1. InScSe$_3$ (Fddd): r²SCAN+rVV10 formation energy -1.26 eV/atom